Task: estimate the PET-MAD-S 1.6 (machine-learned potential) result for ZrPtPd2 [Cmcm].
Answer: mean atomic volume 16.2 Å^3/atom

Q: What does HSE06 hybrid DFT give for a neutral Zr vacancy in ZrTa3Al2C2 [P3m1] (32-atom cell, from the pure elements) (remark: doubtful: it includes the strain energy of another functional's geometry)?
A: The ΔEf is 4.62 eV.

Task: estimate the HSE06 hybrid DFT result for a neutral native Zn interstitial (Zn_i) in ScPtZn [Cmcm] (36-atom simulation cell).
Answer: density of states within about 0.4 eV of the Fermi energy 0.349 states/eV per atom

Task: estimate the r2SCAN meta-GGA result for the (100) surface of CrRu3 [Imm2] (4.0 Å film).
Answer: nearest-neighbor distance averaged over all atoms 2.407 Å

Task: estimate the HSE06 hybrid DFT result for Ag5Cu3 [I4mm] (remark: doubtful: it includes the strain energy of another functional's geometry).
Answer: formation energy per atom 0.06 eV atom⁻¹

Q: What does r2SCAN+rVV10 give for Mn replacing Bi (MnBi) in Bi2Sb2SeTe5 [C2/m] (substituted fraction x = 1/6)?
A: The substitution energy E_sub is -0.16 eV.

Q: What does HSE06+D3 give for CaCdI4 [C2/m]?
A: The mean atomic volume is 39.7 Å^3/atom.

Q: What does HSE06 hybrid DFT give for Mn replacing Zn (MnZn) (site 2 of 2) in MgZn2O3 [P-3m1] (substituted fraction x = 1/16)?
A: The theoretical ε(lowest unoccupied) − ε(highest occupied) is 2.001 eV, the total spin moment ms of the cell is 5 μB and the highest spin magnetic moment among all atomic sites is 4.411 μB.